LDA gives the P21/c monoclinic phase of Hf0.5Zr0.5O2 with Ga dopants at 6.25% of cation sites and charge-neutralizing O vacancies at 1.56% of sites (zero external stress, random alloy modelled by one Hf15Zr15Ga2O63 SQS) an average clamped static dielectric constant of 18.4, a smallest principal component of the clamped static dielectric tensor of 15.4, a middle eigenvalue of the static dielectric tensor at fixed strain of 19.2 and a highest principal component of the static clamped-strain permittivity of 20.6.

r2SCAN+rVV10 gives Hf_W–H_ad complex in free-standing monolayer 2H-WSe2 (remark: the same atoms are lower as another defect; not checked against measurements) a formation energy when neutral (from hcp Hf, H2 gas and bcc W) of -0.50 eV.

PW6B95-D3(BJ)//ωB97X-D3(BJ) predicts that the gas-phase protolysis Ni(CH2CHCH2)Cp + N2H4 → Ni(CH2CHCH2)(NH2NH) + CpH (remark: the same calculation in ωB97M-V missed its lab check on transition metals' reaction enthalpies) has an enthalpy of reaction at 298 K of 83.5 kJ mol⁻¹.

PBE0-D3(BJ)/SMD//B3LYP-D4 with 12 explicit outer waters gives the reaction [Co(H2O)6]²⁺ + NO3⁻ ⇌ [Co(NO3)(H2O)5]⁺ + H2O in aqueous solution (ligand, in any protonation state: nitrate) (remark: the same calculation in ωB97M-V/SMD missed its lab check; the method's mean absolute error on like measurements is 2.2 log units) a lg K for complex formation at 25 °C of 1.4.

r2SCAN+rVV10//rev-vdW-DF2 gives the reaction Zn(Me-amd)(C2H5)* → Zn(Me-amd)* + C2H5* on Cu(111) (Me-amd: N,N'-dimethylacetamidinate) (remark: the same calculation in rev-vdW-DF2 missed its lab check; only an estimate, as no saddle converged; a reactant or product has no intact minimum) a transition-state level on the energy profile, with the gas-phase reactant as zero of -1.50 eV.

RPBE on rescaled r2SCAN geometries predicts that a free-standing 0.76 nm thick (100) film of Rh (space group Fm-3m) (4 atomic layers, with 6.9 N atoms/nm² adsorbed in an ordered layer on the top face, 300 K, current along [011]) (remark: not checked against measurements) has a ballistic conductance divided by width (Gb/W) of 12.4 G₀/nm, a Sharvin conductance per unit area of 1.24 ×10¹⁵ S/m², a ballistic conductance per unit area normalised by its bulk value of 0.549 and a conductivity ratio σ/σ_bulk assuming equal, constant relaxation times of 0.337.

HSE06 on r2SCAN+rVV10 geometries gives a T-phase (P42/nmc) Hf0.5Zr0.5O2 (112) film with 3 layers of metal ions and vacuum on both sides (indices based on a 3.6 × 3.6 × 5.2 Å unit cell, Hf and Zr ordered on alternate planes, no adsorbates, symmetry fixed) (remark: this method missed its lab check; keeps its phase only while its symmetry is held; the k-mesh can miss a band edge) an ionization energy (IE) from the bulk VBM to the mean vacuum level of the two faces of 7.24 eV.

PBE0-D3(BJ)//ωB97X-D3(BJ) gives the gas-phase dissociative ionization e⁻ + InHMeCl → InMeCl⁺ + H + 2 e⁻ (remark: not checked against measurements) a thermochemical threshold at 0 K of 9.70 eV.

rev-vdW-DF2 gives Mo(CH3C(O)CC(CH3)O)(acac)2 adsorbed on Mo(110) (acac: acetylacetonate) (remark: some starts fell apart, so it may be short-lived) a net charge of the adsorbed species by Bader analysis of -3.96 e, a work-function difference between the surface with and without the adsorbate, one adsorbate per 1.75 nm² of -1.08 eV and a highest harmonic vibrational frequency of the adsorbate of 3062 1/cm.

rev-vdW-DF2 predicts that Ti in place of one Co atom 4.0 Å below the ferromagnetic Co(0001) surface has a Ti height above the topmost atoms of the clean surface of -3.96 Å, a shift of Ti from its lattice site of 0.00 Å, a closest titanium–cobalt contact distance of 2.48 Å, a net Bader charge of Ti of 1.19 e, a change in the slab's magnetic moment of -4.5 μB and a maximum host-atom displacement Δr_max of 0.07 Å.

B2GP-PLYP-D3(BJ)//ωB97X-D3(BJ) predicts that the gas-phase dissociation SiH(OEt)3 → Si(OEt)3 + H (remark: not checked against measurements) has a bond dissociation energy at 0 K of 4.05 eV.

LAK on r2SCAN geometries predicts that an In atom (bonded to 6 O; 2.35 Å from the defect) at an O vacancy (charge +2; the missing O was bonded to 4 In; nearest metals In at 2.0 Å, In at 2.4 Å, In at 2.5 Å, In at 2.7 Å and In at 3.2 Å) in amorphous form of In2O3 (remark: such values missed their lab check, which had only other elements; a learned potential made the glass; includes a lasting rearrangement of the glass) has a C_Q(¹¹⁵In) of 290 MHz.

harmonic transition-state theory on rev-vdW-DF2 predicts that the reaction RuO(acac)* → Ru(acac)* + O* on Ru(0001) (acac: acetylacetonate) (remark: this method missed its lab check on barriers) has a log10(kf/s⁻¹) at 200 °C of 8.2, a log10(kf/s⁻¹) at 300 °C of 9.3, a log10(kf/s⁻¹) at 400 °C of 10.1 and a log10 of the reverse rate constant in s⁻¹ at 300 °C, per site at unit coverages of 6.1.

r2SCAN+rVV10 gives BCl3 adsorbate on a bare m-HfO2(001) slab (0.95 intact molecules per nm²) (remark: the surface is metastable, as it has a lower form; at best metastable, as a reacted form is lower in r2SCAN+rVV10; a bond of the surface opens) a shortest bond from adsorbate Cl to surface Hf of 2.72 Å, a shortest bond from adsorbate B to surface O of 1.39 Å and a largest change in B-Cl bond length on adsorption of 0.293 Å.

GGA-PBEsol gives wurtzite Zn0.67Mg0.33O with uncompensated vacancies on 2.08% of the O sites (stress-free, one quasi-random Zn32Mg16O47 cell, single domain) (remark: not checked against measurements) a stress-form piezoelectric constant (e33) of 1.34 C/m2, a stress-form piezoelectric constant (e31) of -0.60 C/m2, a stress-form piezoelectric constant (e15) of -0.43 C/m2 and an effective piezoelectric stress coefficient e31,f of a clamped film of -1.31 C/m2.

RPBE//rev-vdW-DF2 gives the reaction AlH(CH3CH(CH3)O)* → Al(CH3CH(CH3)O)* + H* on Al-terminated γ-TiAl(110) (remark: this method puts whole depositions too far uphill) a surface reaction energy ΔE, each adsorbate in its own cell of -0.16 eV.

TASK on r2SCAN geometries predicts that GaN (P63mc) with Be on 1.39% of the Ga sites (6.1×10²⁰ cm⁻³) (periodic array of neutral dopants, at the undoped r2SCAN lattice, no spin-orbit coupling) (remark: the same calculation in HSE06 missed its lab check) has a calculated band gap change of the undoped host at the same hole concentration in a jellium background of 0.018 eV, a blue shift of the absorption edge of the undoped host at the same hole concentration in jellium of 0.193 eV, a hole optical mass in the jellium-doped pure host at equal carrier density of 1.43 m0 and an unscreened plasma energy Ep of the host crystal with the same hole density compensated by jellium instead of dopant ions of 0.767 eV.

r2SCAN+rVV10 predicts that the reaction 1/2 I2(g) → I(surface) on initially bare Al(111), after adsorbing 7.3 I per nm² (0.83 nm² cell) (remark: this method missed its lab check; a rebuilt layer, which a real surface needn't reach) has a mean differential reaction energy over the range from zero to this coverage of -1.39 eV and an average reaction energy from 4.8 per nm² to this coverage of -1.26 eV.

ωB97M-V//ωB97X-D3(BJ) gives the gas-phase dissociation InMe2(OH2) → InMe(OH2) + CH3 (remark: not checked against measurements) a bond dissociation energy at 0 K of 1.18 eV.

r²SCAN predicts that an O atom (bonded to 1 In and 2 Ga; 2.57 Å from the defect) at an O vacancy (charge 0; the missing O was bonded to 3 In and 1 Ga; nearest metals In at 1.8 Å, In at 2.0 Å, In at 2.2 Å, Ga at 2.4 Å and Ga at 3.3 Å) in amorphous form of InGaZnO4 (remark: such values missed their lab check; a learned potential made the glass) has an electric quadrupole coupling constant C_Q of the O-17 nucleus of 6.49 MHz and an asymmetry parameter η of the electric field gradient tensor of 0.53.

ωB97M-V//ωB97X-D3(BJ) gives the gas-phase protolysis InF3 + HCOOH → In(HCOO)F2 + HF an enthalpy of reaction at 298 K of -63.1 kJ mol⁻¹, a Gibbs free energy of the products relative to the reactants at 100 °C and 1 bar of -52.9 kJ mol⁻¹, a Gibbs free energy of the products relative to the reactants at 200 °C and 1 bar of -50.1 kJ mol⁻¹, a Gibbs free energy of the products relative to the reactants at 300 °C and 1 bar of -47.5 kJ mol⁻¹ and a Gibbs free energy of the products relative to the reactants at 400 °C and 1 bar of -44.9 kJ mol⁻¹.

ωB97M-V/C-PCM//B3LYP-D4 gives the cleavage by aqueous HCl of the Ge–N bond in a Ge(OH)3-NHGe(OH)3 cluster modeling the oxidized surface of germanium nitride (microsolvated by 3 additional H2O, c(preassociated etchant) = 1 mol/L, associative path) (remark: this method missed its lab check) a Gibbs free energy of the reactant complex relative to the separated reactants at 25 °C of 0.7 kJ mol⁻¹, a relative Gibbs energy of TS1 (Ge-Cl formation, 25 °C, separated reactants taken as zero) of 3.2 kJ mol⁻¹, a Gibbs free energy of the intermediate (adduct) relative to the separated reactants at 25 °C of -22.7 kJ mol⁻¹, a ΔG(isolated reactants → transition state 2) for cleavage of the Ge–N bond at 25 °C of 2.9 kJ mol⁻¹ and a ΔGPC relative to isolated reactants (T = 25 °C) of -12.4 kJ mol⁻¹.

HSE06 on r2SCAN geometries gives an O atom (bonded to 3 In and 1 Ga at 1.85 to 2.30 Å) in amorphous InGaZnO_x (In/Ga/Zn molar ratio 3/1/1) (quenched sample no. 2, free of defects) (remark: such values missed their lab check; a learned potential made the glass) an electric quadrupole coupling constant C_Q of the O-17 nucleus of 3.41 MHz.

DD-PBE0 on HSE06 geometries gives a C interstitial defect (C(i)) in zinc-blende GaAs (charge +1, spin 1/2, about C2v symmetry, nucleus: Ga with 4 As at 2.44 to 2.45 Å, 6.21 Å from the atom with the most spin, mean of 2 alike) (remark: the isotropic part lacks core polarization) a Fermi contact term for ⁶⁹Ga of 12.4 MHz and a ⁶⁹Ga anisotropic hyperfine parameter b (A∥ = a + 2b) of 0.51 MHz.